Compound & Case & Functional & Remark & Result \\
\hline
non-crystalline GeS2 & reaction Ge-S + HF → Ge-F + H-S of one molecule with one Ge-S bond, at one 2.27 Å bond picked as typical, with the attacked Ge bonded to 4 S, and the leaving S to 2 Ge at an angle of 82° to the bond, at the transition state & r²SCAN+rVV10 & a learned potential made the glass & net charge on the attacked Ge by Bader partitioning 1.33 e; Bader effective charge of the departing S atom -0.82 e; QTAIM charge of the molecule's F atom -0.80 e; AIM charge on the hydrogen atom being transferred 0.67 e \\
non-crystalline GeO2 & reaction Ge-O + H2 → Ge-H + H-O of one molecule with one Ge-O bond, at one 1.75 Å bond picked as typical, with the attacked Ge bonded to 4 O, and the leaving O to 2 Ge at an angle of 132° to the bond, at the transition state & r²SCAN+rVV10 & a learned potential made the glass; reducing the cations instead may be far more favourable & net charge on the attacked Ge by Bader partitioning 2.42 e; Bader effective charge of the departing O atom -1.25 e; Bader effective charge of the attacking H atom from the molecule -0.38 e; AIM charge on the hydrogen atom being transferred 0.47 e \\